1. 2H-MoTe$_{2}$ (P63/mmc) with 6.25% of the Te atoms replaced by Se (1.6×10²¹ cm⁻³), layered bulk, neutral dopants in a periodic supercell, undoped r2SCAN+rVV10 lattice parameters, without SOC: r2SCAN on r2SCAN+rVV10 geometries (remark: not checked against measurements) shift of the lowest split CBM level upon doping 0.007 eV, unfolding weight of the lowest-energy CBM sublevel 84 %, E(2nd-lowest split CBM level, doped) − E$_{CBM}$(undoped) 0.114 eV, spectral weight of the second-lowest sublevel of the split CBM 14 %
2. amorphous InGaZnO4 of low density (5.53 g/cm³), O atom (neighbours Ga at 1.79 Å (which has 4 O), Zn at 2.02 Å (4 O), In at 2.10 Å (6 O)), defect-free, quenched sample 8, 1 eV broadening, energy scale calibrated to ZnO's measured peak: r2SCAN with a full core hole (remark: such values missed their lab check; a learned potential made the glass) photon energy at which the O K-edge absorption cross section first reaches 0.25 Mb 532.14 eV, O K-edge XAS centroid (528–548 eV) 538.53 eV, 1st peak energy in O K-XANES (of 3 peaks) 534.2 eV, O K-edge photoabsorption peak location (no. 2 of 3) 539.0 eV, O K-edge XANES peak position (peak 3 of 3) 545.6 eV
3. N$_{2}$O(ad) → NO(ad) + N(ad) on EtCp/Mo(110) (EtCp precoverage 2.3 × 10¹⁴ cm⁻²), cell cross-section 1.75 nm^2: r2SCAN+rVV10//rev-vdW-DF2 (remark: not checked against measurements; an adsorbed state may be short-lived; it may split as it lands) reaction energy with each species adsorbed separately -1.82 eV
4. cubic In$_{2}$O$_{3}$, boron-on-oxygen substitution, charge state +5, B relaxed off-center, resembling an interstitial–vacancy pair, free-carrier scattering neglected: r2SCAN + T-matrix and Boltzmann transport (remark: this method missed its lab check on dopants that give free carriers; the defect's scattering is probably a little low; rough, as it's largely extrapolated to long waves) lattice thermal conductivity κ$_{L}$ (300 K, 1e21 defects/cm³) 4.19 W/m·K
5. non-crystalline Ga$_{2}$O$_{3}$, 12 non-hydroxyl O atoms (those within 4 Å of the defect) at interstitial H (charge +1; as a hydroxyl; nearest metals Ga at 2.4 Å, Ga at 2.5 Å, Ga at 3.0 Å, Ga at 3.1 Å and Ga at 3.2 Å): r²SCAN (remark: not checked against measurements; a learned potential made the glass; without the cell's charged background, about 0.2 eV higher per unit of positive charge) average initial-state O 1s core-level binding energy shift relative to the same atoms in the defect-free structure 0.17 eV
6. gas-phase protolysis Pt(acac)2 + CH3CH(CH3)OH → Pt(CH3CH(CH3)O)(acac) + Hacac, Hacac: acetylacetone (enol), acac: acetylacetonate: ωB97X-D3(BJ) H–O internuclear separation for the new bond in the second-listed product 1.01 Å, Mayer bond order (MBO) of the newly formed H–O bond in the second product 0.86
7. H loss from Si$_{2}$H$_{6}$* to give SiH$_{3}$SiH$_{2}$* and H* on the Si-terminated (210) facet of HfSi (axis convention b < c < a): rev-vdW-DF2 Bader charge on the adsorbate in the transition state (net) -1.18 e, ZPVE correction to the forward barrier height -0.11 eV
8. alpha-quartz GeO$_{2}$ (P3$_{1}$21), aluminum-on-germanium substitution adjacent to a silicon-on-germanium substitution, charge -1, C1 symmetry, local vibrational mode: the 2nd highest of 11, mostly of atoms other than the defect's Si and Al: RPBE at r2SCAN's lattice (remark: its lab check passed, but had no case like this; may lie within the host's longitudinal optical band) vibrational frequency in the harmonic approximation 957 cm-1
9. subsurface F_i at the Ni-terminated δ-Ni$_{2}$Si(100) surface, b < a < c setting, least strongly bound F of an adlayer of 5.7 nm⁻² (3/cell), others kept on the surface, lowest-energy subsurface site ≤ 2.15 Å deep: RPBE on rescaled rev-vdW-DF2 geometries (remark: the same calculation in rev-vdW-DF2 missed its lab check on pure metals) energy with respect to surface-adsorbed F 3.15 eV
10. CpIr(CO)2/purge/O$_{2}$/purge sequence for thermal Ir ALD on Ir(100), doses: 10 Pa for 2 s then 100 Pa for 10 s, with 5 s purges: a mean-field microkinetic model on r2SCAN+rVV10//rev-vdW-DF2 (worse than guessing on published processes) (remark: this model missed its lab check; the precursor already loosens a ligand as it lands; the model has no sink for the precursor's carbon, so any that stays limits growth; self-limited growth) net Ir GPC at 100 °C 2.9 atoms/nm², net Ir GPC at 200 °C 4.1 atoms/nm², net Ir GPC at 300 °C 4.0 atoms/nm², net Ir GPC at 400 °C 4.2 atoms/nm²
11. hexagonal La$_{2}$O$_{3}$ (P-3m1), hafnium-on-lanthanum substitution adjacent to a missing lanthanum atom, charge -1, spin 1/2, about C1 symmetry, nucleus: La with 7 O at 2.36 to 2.86 Å, 2.86 Å from the atom with the most spin: DD-PBE0 on HSE06 geometries (remark: this charge is never the stable one; not fully relaxed) ∫(ρ↑ − ρ↓) dV over the atom's Voronoi cell -0.009 electrons
12. wurtzite GaN alloyed with Zn and Sn at 8.33% and 8.33% of the cation sites, respectively, stress-free, one Ga$_{40}$Zn$_{4}$Sn$_{4}$N$_{48}$ SQS, most favourable unconstrained ferroelectric reversal path identified in a cell of 48 f.u.: HSE06 on r2SCAN+rVV10 geometries computed band gap (at the transition state) 2.2 eV
13. reaction SiH$_{3}$N(CH$_{3}$)$_{2}$* → N(CH$_{3}$)$_{2}$* + SiH$_{3}$* on Si-terminated tetragonal WSi$_{2}$(112) precovered with 14.5 Si per nm², cell cross-section 1.24 nm^2: rev-vdW-DF2 (remark: the search may have missed a lower arrangement of the layer) N-Si bond length in the transition state (breaking bond) 2.48 Å, TS imaginary mode frequency with a frozen slab (absolute value) 147 cm-1, Bader charge on the adsorbate in the transition state (net) -0.43 e, ZPVE correction to the forward barrier height -0.06 eV
14. Ir(111)/Pca2_1-Hf$_{0.5}$Zr$_{0.5}$O$_{2}$(111)/Ir(111) junction in short circuit, 6 cation planes thick, ordered alloy, fcc Ir strained to fit the film, abrupt single-domain model, polarization counted from cubic fluorite, polarized from bottom to top, with one O vacancy just under cation plane 6 from the bottom (by its place in the cubic fluorite), on a site that is threefold in the bulk, one per 45 Å², neutral cell, planes counted from the interface that the polarization points away from: r2SCAN+rVV10 (remark: not checked against measurements; the vacancy moved to another sort of site, and these values are for that one) band shift due to the defect at cation plane 1, relative to E$_{F}$ -0.04 eV, band shift due to the defect at cation plane 2, relative to E$_{F}$ -0.07 eV, band shift due to the defect at cation plane 3, relative to E$_{F}$ -0.10 eV, band shift due to the defect at cation plane 4, relative to E$_{F}$ -0.12 eV, band shift due to the defect at cation plane 5, relative to E$_{F}$ -0.12 eV, band shift due to the defect at cation plane 6, relative to E$_{F}$ -0.05 eV
15. polar orthorhombic (Pca21) Hf$_{0.5}$Zr$_{0.5}$O$_{2}$ with Sn on 6.25% of the cation sites, epitaxially strained to the (111) plane of the polar phase at +2% biaxial strain, in its own lowest-energy orientation, single Hf$_{15}$Zr$_{15}$Sn$_{2}$O$_{64}$ SQS: r2SCAN+rVV10 effective coordination number of oxygen 3.3, d$_{mean}$(O), bond length 2.141 Å
16. zircon-type ZrSiO$_{4}$, lanthanum-on-zirconium substitution adjacent to a missing oxygen atom, charge +2, spin 1/2, about C1 symmetry, nucleus: O with 1 Si at 1.60 Å, 1 Zr at 2.15 Å and 1 La at 2.44 Å, 2.43 Å from the atom with the most spin: HSE06 (remark: the defect's images may have set the spin's place) site-projected net spin of p character (PAW sphere) 0.079 electrons
17. amorphous oxide of Ga and Zn in the atomic ratio 1:2, O atom (neighbours Ga at 1.86 Å (which has 4 O), Ga at 1.88 Å (5 O), Zn at 1.96 Å (4 O)), no defects, quench #5, broadening = 1 eV, energy calibrated to expt. ZnO peak: LAK with a full core hole on r2SCAN geometries (remark: such values missed their lab check; a learned potential made the glass) photon energy at which the O K-edge absorption cross section first reaches 0.25 Mb 532.47 eV, O K-edge XAS centroid (528–548 eV) 538.89 eV, 1st peak energy in O K-XANES (of 2 peaks) 534.5 eV, O K-edge photoabsorption peak location (no. 2 of 2) 541.3 eV
18. amorphous In-Ga-Zn oxide (In:Ga:Zn = 1:2:1), Zn atom (bonded to 4 O; 3.46 Å from the defect) at an O vacancy (charge +2; the missing O was bonded to 1 In, 2 Ga and 1 Zn; nearest metals In at 2.2 Å, Ga at 2.3 Å, Ga at 2.3 Å, Zn at 2.4 Å and Ga at 3.2 Å): r²SCAN (remark: such values missed their lab check; a learned potential made the glass; includes a lasting rearrangement of the glass) ⁶⁷Zn quadrupole coupling constant (C_Q) 24.8 MHz, EFG asymmetry parameter η 0.45
19. amorphous oxide of Ga and Zn in the atomic ratio 2:1, Ga atom (bonded to 4 O; 3.90 Å from the defect) at an O vacancy holding two H (charge +2; as one H on metal and a hydroxyl; the missing O was bonded to 2 Ga and 2 Zn; nearest metals Ga at 1.9 Å, Zn at 1.9 Å, Ga at 2.4 Å, Zn at 2.5 Å and Zn at 3.3 Å): LAK on r2SCAN geometries (remark: such values missed their lab check; a learned potential made the glass) ⁷¹Ga quadrupolar coupling constant C_Q 24.1 MHz
20. amorphous oxide of In and Ga in the atomic ratio 2:1, O atom (bonded to 4 In at 2.16 to 2.34 Å), pristine structure from quench run 8: LAK on r2SCAN geometries (remark: such values missed their lab check; a learned potential made the glass) C_Q(¹⁷O) 1.34 MHz
21. isolated Mo adatom at the B-type step (triangular microfacet) on Re(0001): transition-state theory on r2SCAN+rVV10 (remark: this method missed its lab check on barriers) Γ$_{edge}$ per path for hops along the step foot at 25 °C 1.7e+07 s⁻¹, Γ$_{edge}$ per path for hops along the step foot at 100 °C 1.8e+08 s⁻¹, Γ$_{edge}$ per path for hops along the step foot at 250 °C 2.6e+09 s⁻¹, Γ$_{edge}$ per path for hops along the step foot at 400 °C 1.2e+10 s⁻¹
22. Si (P63/mmc), cleavage on the (0001) plane, hexagonal-diamond structure: r²SCAN (remark: this method missed its lab check; may depend on the slab's thickness; leaves out plastic flow and lattice trapping) Griffith fracture toughness K_Ic 0.73 MPa m^0.5
23. bare AlN(10-10), etch step COF2(g) → COF (on 1 Al and 1 N) + F (on 1 Al), with the surface's Al-N formed, and Al-N parted (COF2 breaking its C-F bond), 0.93 nm² cell: rev-vdW-DF2//r2SCAN+rVV10 (remark: not checked against measurements; crowded by its periodic images) E(product) − E(separated reactants) -4.84 eV
24. amorphous oxide of Ga and Zn in the atomic ratio 1:5, O atom (bonded to 4 Zn; 3.11 Å from the defect) at interstitial H (charge +1; as a hydroxyl; nearest metals Zn at 2.5 Å, Zn at 2.5 Å, Ga at 2.7 Å, Zn at 2.9 Å and Zn at 3.3 Å): r²SCAN (remark: such values missed their lab check; a learned potential made the glass) C_Q(¹⁷O) 3.07 MHz, EFG asymmetry parameter η 0.02